Computed values

| Compound | System | Theory | Remark | Mean F-Zr ICOHP (added F bonded to 1 Zr) [eV] | Mean F-Zr bond order ICOBI (added F bonded to 1 Zr) |
|---|---|---|---|---|---|
| hydroxylated monoclinic ZrO2(001), with 7.5 bridging OH per nm², after adsorbing 1.9 HF per nm² | 1.07 nm² cell | r²SCAN+rVV10 | from a provisional projection | -5.39 | 0.65 |